| formula | space group | case | theory | average surface energy of the two slab faces [J m⁻²] | offset of the empty surface band minimum below the bulk CBM [eV] | mean tensile surface stress τ (in-plane average) [N/m] |
|---|---|---|---|---|---|---|
| (101) tetragonal SnZn₂SiAs₄ surface | I-42m | Sn-terminated, with As beneath and, on the other side, As-terminated, with Zn beneath | DFT (r2SCAN) | 0.89 | 0.30 | 1.7 |